Calculated properties

## HBr (hydrogen bromide) [Fm-3m]
rev-vdW-DF2 results
N(E) within ~0.2 eV of EF: 0.443 states/eV per atom
mean magnitude of the group velocity on the Fermi surface: 3.766 10⁵ m/s
relative energy E_rel (reference: Cmc21 structure): 1017 meV atom⁻¹

## Sn2Cu5Ni [Pmm2]
DFT (r2SCAN) results
N(E) within ~0.2 eV of EF: 0.330 states/eV per atom

## MoNbS4 [R3m], applied [11-20]–[1-100] shear of +3%
DFT (LDA) results
N(E) within ~0.2 eV of EF: 0.446 states/eV per atom

## InGa2 [I4/mmm]
LDA (VWN) results
N(E) within ~0.2 eV of EF: 0.420 states/eV per atom
mean magnitude of the group velocity on the Fermi surface: 12.98 10⁵ m/s

## P (phosphorus) [Pm-3m], at p = 5 GPa
DFT (r2SCAN) results
N(E) within ~0.2 eV of EF: 0.278 states/eV per atom
mean magnitude of the group velocity on the Fermi surface: 16.84 10⁵ m/s

## RuNdCa2O6 [Fm-3m], constrained to the Ba2NdRuO6 lattice
SOGGA11 results
remark: doubtful
N(E) within ~0.2 eV of EF: 1.088 states/eV per atom
highest spin magnetic moment among all atomic sites: 2.326 Bohr magnetons

## Ti2Ta2AgCu5 [P4mm]
BLYP results
N(E) within ~0.2 eV of EF: 0.804 states/eV per atom
highest spin magnetic moment among all atomic sites: 0.001 Bohr magnetons

## NbO2 (niobium dioxide) [I4_1/amd], -3% (001) biaxial strain
DFT (LDA) results
N(E) within ~0.2 eV of EF: 0.205 states/eV per atom